{"compound": "monoclinic HfO2", "space_group": "P21/c", "system": "Fe_Hf, defects with charge -1 and 5 unpaired electrons, no phonon scattering by free carriers, mean over crystal directions", "method": "PBEsol (partly with r2SCAN force constants) + T-matrix and Boltzmann transport", "remark": "the same calculation in r2SCAN missed its lab check on dopants that give free carriers; the defect's scattering is probably a little low; leaves out scattering by the defect's spin or reorientation; the host's anharmonic force constants fit less well than usual", "defect concentration for a 10% reduction in lattice thermal conductivity at room temperature [per cm³]": 8.8e+19}